When substitutional Se (SeC) in cubic diamond (carbon) (charge +1, spin 1/2, about Cs symmetry, nucleus: C with 3 C at 1.49 to 1.54 Å and 1 Se at 1.80 Å, 1.8 Å from the atom with the most spin, mean of 2 alike) is calculated with HSE06, the principal ¹³C hyperfine coupling constant of smallest magnitude is 72.1 MHz, the A(¹³C) principal value (second largest in magnitude) is 73.8 MHz, the A(¹³C) principal value (largest in magnitude) is 120 MHz and the core-polarization correction to the ¹³C Fermi-contact hyperfine coupling is -17.5 MHz.

When a Sc–O defect pair (Sc_Si–O_i) in 4H-silicon carbide (space group P63mc) (4H polytype, charge 0, spin 1/2, on the quasi-cubic site of Si, about Cs symmetry, nucleus: C with 4 Si at 1.88 to 1.89 Å, 2.87 Å from the atom with the most spin, mean of 2 alike) is calculated with HSE06, the principal ¹³C hyperfine coupling constant of smallest magnitude is 16.0 MHz, the A(¹³C) principal value (second largest in magnitude) is 16.5 MHz, the A(¹³C) principal value (largest in magnitude) is 30.1 MHz and the core-polarization correction to the ¹³C Fermi-contact hyperfine coupling is -4.55 MHz.